Simulation summary

formula  space group  system  observed  functional  remark  result
diamond cubic Si  No. 227  substitutional In (In_Si), charge 0, spin 1/2, about Cs symmetry, nucleus: Si with 4 Si at 2.34 to 2.36 Å, 6.16 Å from the atom with the most spin  -  r²SCAN on HSE06 geometries  the cell is far too small for this state  ∫(ρ↑ − ρ↓) dV over the atom's Voronoi cell 0.017 electrons
oxygen vacancy in amorphous In–Ga–Zn–O (In:Ga:Zn = 1:3:2)  -  168-atom supercell, sample 1  -  HSE06 + transition-state theory with r²SCAN prefactors  a learned potential made the glass; not checked against measurements; corrected for the glass's own relaxation  log10 diffusion coefficient (cm²/s) of the defect with charge +2 at T = 100 °C -23.5; log10 diffusion coefficient (cm²/s) of the defect with charge +2 at T = 200 °C -18.8; log10 diffusion coefficient (cm²/s) of the defect with charge +2 at T = 300 °C -15.8; log10 diffusion coefficient (cm²/s) of the defect with charge +2 at T = 400 °C -13.7
Al3 Ti1  No. 139  native Al interstitial (Al_i), D0_22 structure  -  RPBE + transition-state theory with r²SCAN vibrations  the same calculation in r2SCAN missed its lab check on diffusion in compounds  lg D of the migrating defect in the [001] direction (c axis), D in cm² s⁻¹, 300 °C -13.6
alpha-quartz SiO2  No. 154  C on the Si site next to the O vacancy (C_Si–V_O), charge +1, spin 1/2, about C1 symmetry, nucleus: O with 2 Si at 1.62 Å, 1.62 Å from the atom with the most spin, the lower in isotropic coupling's size of 2 such  -  HSE06  this charge is never the stable one  isotropic part of the ¹⁷O hyperfine tensor -87.5 MHz; b(¹⁷O) in A∥ = a + 2b -7.20 MHz; quadrupolar coupling constant χ of oxygen-17 -5.46 MHz; ηQ 0.20; ∫(ρ↑ − ρ↓) dV over the atom's Voronoi cell 0.053 electrons; s-orbital spin population in the atom's PAW sphere 0.010 electrons
bixbyite In2O3  No. 206  native O interstitial (O_i), charge -1, spin 1/2, about C1 symmetry, nucleus: In with 7 O at 2.18 to 2.43 Å, 2.43 Å from the atom with the most spin  -  HSE06  this charge is never the stable one; the isotropic part lacks core polarization  principal ¹¹⁵In hyperfine coupling constant of smallest magnitude -47.0 MHz; intermediate-magnitude principal value of the ¹¹⁵In hyperfine tensor -47.3 MHz; ¹¹⁵In hyperfine A-tensor eigenvalue with the largest absolute value -50.2 MHz
CHOH* → CH* + OH* reaction on silicon-terminated MnP-type RhSi(011) (axes b < a < c)  -  -  -  optB88-vdW//rev-vdW-DF2  not checked against measurements  energy of reaction with all species adsorbed separately -0.77 eV
Ga2 La1 Ni1  No. 65  after r2SCAN structural relaxation, unit cell with a < c < b  -  PBEsol + Boltzmann transport with a constant mean free path  the same calculation in r2SCAN missed its lab check; so anisotropic that a polycrystal's value can lie far from the mean  1/(e·abs(mean RH)) at 295 K 6.44 ×10²² cm⁻³; Hall mobility μH at 295 K per nanometer of mean free path 0.728 cm²/(V s)
Al1 Co1  No. 221  freestanding 0.8 nm thick membrane with (110) surface orientation, made, 4-atomic-layer slab, ordered H adsorption on the top side at a coverage of 8.9 × 10¹⁴ atoms/cm², conduction along [1-10] at 300 K  -  PBEsol  not checked against measurements  width-normalised ballistic conductance for a chemical potential shift of -0.2 eV 6.54 G₀/nm; width-normalised ballistic conductance for a chemical potential shift of -0.1 eV 5.77 G₀/nm; width-normalised ballistic conductance for a chemical potential shift of +0.1 eV 4.91 G₀/nm; width-normalised ballistic conductance for a chemical potential shift of +0.2 eV 4.88 G₀/nm
dissociation of cyclo[CH(SiI2)CHCHCHCH]* into cyclo[CH(SiI)CHCHCHCH]* and I* on the Si-terminated PtSi(011) surface (axes b < a < c)  -  -  -  RPBE//rev-vdW-DF2  -  activation barrier relative to the adsorbed reactant 0.35 eV
gas-phase reaction HfCp2Cl2 + SiH3OH → Hf(OSiH3)Cp2Cl + HCl  -  second reactant: a molecular model of a lone silanol, in its smallest model; surface modeled: silica  -  PW6B95-D3(BJ)//ωB97X-D3(BJ)  not checked against measurements  298 K reaction enthalpy 14.1 kJ/mol
a-InGaO (In:Ga = 1:1)  -  O atom (bonded to 3 Ga; 3.05 Å from the defect) at interstitial H (charge -1; as a hydroxyl; nearest metals Ga at 2.5 Å, Ga at 2.5 Å, Ga at 2.5 Å, In at 2.5 Å and Ga at 3.1 Å)  -  LAK on r²SCAN geometries  such values missed their lab check; a learned potential made the glass; metals trap two of the electrons, and in HSE06 such forms are almost never as stable as charge +1; includes a lasting rearrangement of the glass  C_Q(¹⁷O) 2.32 MHz
Ni1 Si1 (111) surface  No. 62  outer planes as cut: Ni/Si/Si/Ni at depths of 0.0/0.1/0.2/0.3 Å, axes: 5.2 × 3.4 × 5.6 Å  Ni1 Si1 (Pnma): work function 4.84 eV  rev-vdW-DF2  not checked against measurements  workfunction 4.9 eV